{"compound": "Be2CaSb2(0001) surface", "space_group": "No. 164", "method": "r²SCAN+rVV10", "surface energy σ [J m-2]": 0.43}
{"compound": "Na15CuSi16O16N16", "space_group": "P1", "method": "hybrid DFT (HSE06)", "theoretical VBM–CBM gap [eV]": 4.95}